Simulation summary

crystal	symmetry	system	functional	remark	result
Na_i in amorphous LaAlO$_3$	-	charge state +1, averaged over cells	HSE06 on r2SCAN geometries	not checked against measurements; a learned potential made the glass	barrier to migrate 10 Å from its lowest site 1.90 eV
zinc-blende GaP	F-43m	Cu on Ga's site, charge -2, no free-carrier scattering, 1e20 defects/cm³	PBEsol (partly with r2SCAN force constants) + T-matrix and Boltzmann transport	the same calculation in r2SCAN missed its lab check on dopants that give free carriers; the defect's scattering is probably a little low; the change in the bonds probably reaches beyond the atoms calculated	lattice thermal conductivity at 200 K 120 W/(m K); lattice thermal conductivity at 400 K 55.7 W/(m K); lattice thermal conductivity at 600 K 34.3 W/(m K)
O-deficient, Sc-doped monoclinic Hf$_{0.5}$Zr$_{0.5}$O$_2$ (P21/c), 6.25% of cation sites holding Sc and 1.56% of O sites empty for charge neutrality	-	ε$_{xx}$ = ε$_{yy}$ = -1% referred to the polar phase's (001) plane, this phase's own lowest-energy orientation, one SQS realization, Hf$_{15}$Zr$_{15}$Sc$_2$O$_{63}$	r²SCAN	not checked against measurements	theoretical band gap (counting any defect levels) 4.06 eV
RuCp2 adsorbed on bare α-quartz SiO2(0001), closed by siloxane bridges	-	adsorbed as the whole molecule, 0.70 per square nanometre	CCSD(T)-corrected RPA+rSE//r2SCAN+rVV10	not checked against measurements; the cluster correction is less sure than usual	adsorption energy (negative if bound) -0.39 eV
isolated neutral Ca–Sb diatomic system	-	b = 0 trajectory on the lowest electronic state found, as a function of relative translational energy	scalar-relativistic ωB97M-V	not checked against measurements	distance of closest approach (at 1000 eV) 0.605 Å; distance of closest approach (at 3000 eV) 0.4127 Å
elementary step BH$_2$F* + * → BHF* + H* on Rh(211)	-	-	harmonic transition-state theory on RPBE//rev-vdW-DF2	further bonds break past the saddle	log10 of the forward rate constant in s⁻¹ (200 °C) 8.8; log10 of the forward rate constant in s⁻¹ (300 °C) 9.7; log10 of the forward rate constant in s⁻¹ (400 °C) 10.4; log10 of the reaction probability per collision from the gas (300 °C) 0.0
Ba$_3$Ti$_2$O$_7$ member of the Ruddlesden-Popper homologous series	-	pseudomorphic (001) layer, in-plane strain ε$_{xx}$ = ε$_{yy}$ = -2%, I4/mmm, indexed on the ideal RP cell with b ≥ a	PBEsol on r2SCAN+rVV10 geometries	not checked against measurements	mean Born effective charge of O along a -3.22 e; mean Born effective charge of O along b -3.22 e; mean Born effective charge of O along c -2.77 e
rutile-type TiO$_2$ with 1 Sc and 1 Ta substituted on the Ti sublattice per 16-formula-unit cell	-	lowest arrangement found, stress-free, space group Fmm2, the ideal rutile cell's axes a ≤ b	GGA-PBEsol	the same calculation in r2SCAN+rVV10 missed its lab check; functionals disagree on how polar it is; the cell is polar, so this may be a frozen ferroelectric's response; undoped rutile TiO2 comes out much too soft	soft-mode frequency along a 29 cm-1; soft-mode frequency along b 29 cm-1; soft-mode frequency along c 84 cm-1; soft-mode share of the ionic permittivity along a 0.62; soft-mode share of the ionic permittivity along b 0.62; soft-mode share of the ionic permittivity along c 0.24
gas-phase electron-impact dissociative ionization Zn(OAc)$_2$ + e⁻ → OAc⁺ (rearranged) + Zn(OAc) + 2e⁻	-	-	B2GP-PLYP-D3(BJ)//ωB97X-D3(BJ)	not checked against measurements	thermochemical threshold energy at 0 K 12.03 eV
diamond cubic silicon	-	substitutional N atom adjacent to a substitutional N atom, charge 0, D3d symmetry, local vibrational mode: the highest of 2, shared by the defect's N and N, 2-fold degenerate	r²SCAN	-	harmonic wavenumber 681 cm-1; harmonic wavenumber (64-site cell, one k-point) 669 cm-1; harmonic wavenumber (¹⁵N in place of ¹⁴N at both of the defect's N) 663 cm-1
germanium-doped ZrO$_2$, antipolar orthorhombic phase (Pbca), dopant concentration 6.25% of cation sites	-	ε$_{xx}$ = ε$_{yy}$ = -1% referred to the polar phase's (111) plane, this phase's own lowest-energy orientation, one SQS realization, Zr$_{30}$Ge$_2$O$_{64}$	r2SCAN+rVV10	not checked against measurements	shortest edge of the pseudocubic cell 5.014 Å; middle edge of the pseudocubic cell 5.053 Å; longest edge of the pseudocubic cell 5.238 Å
splitting of surface-bound Mo(NH)(OH)Cl into surface-bound Mo(NH)(OH) and one chlorine adatom on the (001) face of beta-Mo$_2$N terminated by molybdenum and nitrogen	-	-	RPBE//rev-vdW-DF2	-	activation barrier from the adsorbed reactant 0.09 eV
bare amorphous InGaZnO4	-	Cl atom (bonded to Si) of intact adsorbed SiH2Cl2, coverage 0.86 per nm²	HSE06 ΔSCF on r2SCAN+rVV10 geometries	not checked against measurements; one small patch, and a learned potential made the glass; at best metastable, as a reacted form is lower	core-level Cl 2p3/2 binding-energy shift (relative to Cl bonded to Si in gaseous SiH2Cl2) 0.34 eV
regular Hf-O bond near the interface of orthorhombic Hf0.5Zr0.5O2(100) on amorphous SiO2	-	0.2 Å into the orthorhombic Hf0.5Zr0.5O2 from interface 1, total charge 0, reaction: among the atoms of Hf-O + H2O, a step that breaks Hf-O, O-Si and O-H and forms O-H	HSE	one path at one site in one model; not checked against measurements	energy of the initial state relative to the neutral site alone and H2O in the gas -0.85 eV; energy of the final state relative to the neutral site alone and H2O in the gas -0.59 eV
free-standing (0001) film of 4 cation layers cut from hexagonal (P-3m1) La2O3	-	indices based on a 3.9 × 3.9 × 6.1 Å unit cell, 2×2 supercell, coverage of 5 H$_2$O per 53 Å² on each side	r2SCAN+rVV10	not checked against measurements; the film left that phase as it relaxed, and what it became depends on the search; the phase may yet survive in DFT	effective coordination number in cation layer 1 (counted from the surface, mean of both faces) 6.8; effective coordination number in cation layer 2 (counted from the surface, mean of both faces) 6.5
Al$_{0.75}$Sc$_{0.25}$N (wurtzite), Zn content 2.08% and Hf content 2.08% of cation sites	-	zero stress, one Al$_{34}$Sc$_{12}$HfZnN$_{48}$ special quasirandom structure (SQS), single-domain	r2SCAN+rVV10	this method missed its lab check	piezoelectric constant d33 15.0 pm/V; piezoelectric constant d31 -5.6 pm/V; piezoelectric constant d15 -2.8 pm/V; piezoelectric constant d33,f of a clamped film (along c) 9.07 pm/V
isolated neutral As–Tc diatomic system	-	most stable electronic state found within the spin-unrestricted approach	scalar-relativistic r2SCAN	-	net number of unpaired spins (0.35 Å apart) 0.00; net number of unpaired spins (0.4 Å apart) 0.00; net number of unpaired spins (0.45 Å apart) 2; net number of unpaired spins (0.5 Å apart) 2; net number of unpaired spins (0.6 Å apart) 0.00; net number of unpaired spins (0.7 Å apart) 0.00
gas-phase electron-impact dissociative ionization Al(O$_2$CH) + e⁻ → O$_2$CH⁺ (rearranged) + Al + 2e⁻	-	-	ωB97M-V//ωB97X-D3(BJ)	not checked against measurements	thermochemical threshold energy at 0 K 12.97 eV
amorphous In-Ga mixed oxide with a molar In-to-Ga ratio of 2:1	-	O atom (neighbours Ga at 1.86 Å (which has 4 O), In at 2.04 Å (5 O), In at 2.13 Å (6 O); 3.12 Å from the defect) at an O vacancy holding one H (charge -1; as H on metal; the missing O was bonded to 2 In and 1 Ga; nearest metals In at 1.8 Å, In at 2.2 Å, Ga at 2.9 Å, Ga at 3.2 Å and Ga at 3.2 Å)	HSE06 ΔSCF on r2SCAN geometries	not checked against measurements; a learned potential made the glass; it may ionize in a larger cell; metals trap two of the electrons, and in HSE06 such forms are almost never as stable as charge +1; without the cell's charged background, about 0.2 eV higher per unit of positive charge	core-level O 1s binding-energy shift (relative to its element's mean in the defect-free film) 0.04 eV
amorphous In-Zn oxide (In:Zn = 1:5)	-	Zn atom (bonded to 4 O; 2.39 Å from the defect) at interstitial H (charge -1; as a hydroxyl; nearest metals In at 2.3 Å, Zn at 2.4 Å, Zn at 2.5 Å, Zn at 2.5 Å and Zn at 2.6 Å)	HSE06 on r2SCAN geometries	such values missed their lab check; a learned potential made the glass; metals trap two of the electrons, and in HSE06 such forms are almost never as stable as charge +1	quadrupole coupling C_Q of ⁶⁷Zn -17.5 MHz
Pd-doped Σ9 (114)[1$\bar{1}$0] symmetric tilt grain boundary in bcc Mo	-	area per solute atom of 0.84 nm²	GGA-PBEsol	only its sign in r2SCAN was checked against measurements	Rice-Wang change in the work of separation per solute atom (negative if embrittling) (solute at its most stable site on either fracture surface) -0.80 eV
platinum adatom on nickel (111)	-	-	RPBE	-	distance to the nearest Ni atom (at its lowest site) 2.43 Å; height above the clean surface's outermost atom (at its lowest site) 1.95 Å; Bader charge (at its lowest site) -0.39 e; magnitude of its Hirshfeld spin moment (at its lowest site) 0.40 μB; energy in the hcp hollow less that in the fcc hollow 0.036 eV
clean (111) surface of copper	-	reaction C2H3O2* + H2O → AcOH + OH* at a full inhibitor layer of acetic acid (bound by AcOH → C2H3O2* + ½ H2; 6.7 per nm²), supercell area of 1.48 nm²	r2SCAN+rVV10	-	Bader charge of the reacting H atom at the transition state 0.66 e
polar orthorhombic (Pca21) Hf0.5Zr0.5O2 with Sc on 12.5% of the cation sites and compensating vacancies on 3.12% of the O sites	-	(111) film at -2% biaxial strain, one quasi-random Hf14Zr14Sc4O62 cell, single domain, axis 1 the long one and 3 along the polarization as counted from fluorite	GGA-PBEsol	not checked against measurements; the polar phase is strongly distorted	elastic constant C44 57 GPa; elastic constant C55 58 GPa; elastic constant C66 83 GPa